orthorhombic Al2 Zn1 Zr1 (Cmmm) by HSE06 hybrid DFT → density of states within about 0.4 eV of the Fermi level 0.219 states/eV per atom, highest zone-centre vibration of the computed cell 341.6 cm⁻¹
tetragonal Cr1 Mo1 V1 W1 (P4mm) by r2SCAN meta-GGA → density of states within about 0.4 eV of the Fermi level 0.545 states/eV per atom, highest zone-centre vibration of the computed cell 338.2 cm⁻¹, energy of mixing from WMo2Cr and WV2Cr in the P4mm structure -46.98 meV/atom
orthorhombic Ga1 Nb1 Pd2 (F222) by DFT (PBEsol) → density of states within about 0.4 eV of the Fermi level 0.514 states/eV per atom, highest zone-centre vibration of the computed cell 237.0 cm⁻¹
orthorhombic Mo1 Nb1 W4 (Amm2) by HSE06 hybrid DFT → density of states within about 0.4 eV of the Fermi level 0.346 states/eV per atom
TiSi4TaC6 (P3m1), +1.2% biaxial strain in the (10-10) plane by WC (remark: doubtful: the average over energy may be far from the value at the Fermi level itself, and can even change the other way) → density of states within about 0.4 eV of the Fermi level 0.180 states/eV per atom
orthorhombic ordered Hf2Te0.25Se0.25S0.5 (Imm2) by AM05 → density of states within about 0.4 eV of the Fermi level 0.447 states/eV per atom
HfTi3Zn4 (I4/mmm) by HSE06 hybrid DFT → density of states within about 0.4 eV of the Fermi level 0.625 states/eV per atom, highest zone-centre vibration of the computed cell 286.6 cm⁻¹
monoclinic Ba1 Ca3 Mg6 Sr2 (C2/m) by optB88-vdW → density of states within about 0.4 eV of the Fermi level 0.868 states/eV per atom
tetragonal Ag2 Au2 Sb1 Sn1 (P4mm) by rMS-RPBEl → density of states within about 0.4 eV of the Fermi level 0.317 states/eV per atom
cubic Ge3 P4 (Fd-3m) by HISS → density of states within about 0.4 eV of the Fermi level 0.323 states/eV per atom
orthorhombic As1 Se1 Ta1 (Pbcm) by TM → density of states within about 0.4 eV of the Fermi level 0.496 states/eV per atom
tetragonal Co4 La3 Lu1 Si4 (I4mm) by r2SCAN meta-GGA → density of states within about 0.4 eV of the Fermi level 0.486 states/eV per atom, highest zone-centre vibration of the computed cell 398.3 cm⁻¹
Ti6CoCuRh4 (I4/mmm) by LDA (VWN) → density of states within about 0.4 eV of the Fermi level 1.252 states/eV per atom, spin polarisation near the Fermi level 2.97 %, largest spin moment on one atom 0.504 μB
trigonal C1 N5 V6 (P-3m1) by vdW-DF-cx → density of states within about 0.4 eV of the Fermi level 0.780 states/eV per atom
trigonal Al2 Fe3 Mo1 (P3m1) by DFT-LDA → density of states within about 0.4 eV of the Fermi level 0.855 states/eV per atom, spin polarisation near the Fermi level -2.08 %, largest spin moment on one atom 2.193 μB
orthorhombic ordered WIn0.5Ga0.5O4 (Imm2) by r2SCAN+rVV10 (remark: doubtful: a missing or small moment may come from starting with too little spin, or none) → density of states within about 0.4 eV of the Fermi level 0.440 states/eV per atom
β-tin germanium (I4_1/amd) by HSE06 hybrid DFT → density of states within about 0.4 eV of the Fermi level 0.343 states/eV per atom, highest zone-centre vibration of the computed cell 173.2 cm⁻¹
HfTa4Mo (P-1) by rev-vdW-DF2 → density of states within about 0.4 eV of the Fermi level 1.185 states/eV per atom
monoclinic Bi2 La1 Sb1 (C2/m) by HISS → density of states within about 0.4 eV of the Fermi level 0.452 states/eV per atom
trigonal Ag2 P4 Sr3 Zn2 (P-3m1) by AM05 → density of states within about 0.4 eV of the Fermi level 0.090 states/eV per atom
orthorhombic ordered LaZnAs0.25P0.75 (Imm2) by HSE06 hybrid DFT → density of states within about 0.4 eV of the Fermi level 0.277 states/eV per atom, energy of mixing from LaZnAs and LaZnP in the P63/mmc structure 3.549 meV/atom
orthorhombic Ni1 V4 (Fmmm) by r2SCAN meta-GGA → density of states within about 0.4 eV of the Fermi level 1.246 states/eV per atom, highest zone-centre vibration of the computed cell 304.6 cm⁻¹
Pb3Si3Ge2 (Pmm2) by r2SCAN+rVV10 → density of states within about 0.4 eV of the Fermi level 0.197 states/eV per atom
tetragonal Al1 Pt1 Ru1 Ti1 (I-4m2) by TM → density of states within about 0.4 eV of the Fermi level 0.333 states/eV per atom
monoclinic ordered ScAgAl0.5In0.5 (Pm) by HISS → density of states within about 0.4 eV of the Fermi level 0.469 states/eV per atom, energy of mixing from ScAgIn and ScAgAl in the P-6m2 structure 10.48 meV/atom
tetragonal Rh1 Ru1 Sn4 (I422) by r2SCAN meta-GGA (remark: doubtful) → density of states within about 0.4 eV of the Fermi level 0.435 states/eV per atom, energy of mixing from RuSn2 and RhSn2 in the I4/mcm structure -8.479 meV/atom
monoclinic ordered Hf0.75Zr0.25Pb2 (Cm) by r2SCAN meta-GGA → density of states within about 0.4 eV of the Fermi level 0.409 states/eV per atom, highest zone-centre vibration of the computed cell 152.1 cm⁻¹, energy of mixing from ZrPb2 and HfPb2 in the Cmcm structure 0.203 meV/atom
rhombohedral Mg2 Pd3 Si1 (R-3m) by HSE06 hybrid DFT → density of states within about 0.4 eV of the Fermi level 0.201 states/eV per atom
Be2SnPbSb4 (I-4) by r2SCAN meta-GGA → density of states within about 0.4 eV of the Fermi level 0.094 states/eV per atom, highest zone-centre vibration of the computed cell 480.0 cm⁻¹, energy of mixing from BeSnSb2 and BePbSb2 in the I-42d structure 1.145 meV/atom
monoclinic Co2 Cr1 Mn1 Ta2 (C2/m) by PBEsol+SOC → density of states within about 0.4 eV of the Fermi level 1.226 states/eV per atom, largest spin moment on one atom 0.529 μB, largest orbital moment on one atom, in size 0.012 μB, energy of mixing from Ta2CrMn3 and Ta2CrCo3 in the R-3m structure -5.209 meV/atom
monoclinic As1 Bi3 La6 Sb2 (C2) by HSE06 hybrid DFT → density of states within about 0.4 eV of the Fermi level 0.103 states/eV per atom, energy of mixing from La3SbAs2 and La3SbBi2 in the Immm structure 10.11 meV/atom
InGa5N4As2 (P1) by DFT (PBEsol) → density of states within about 0.4 eV of the Fermi level 0.051 states/eV per atom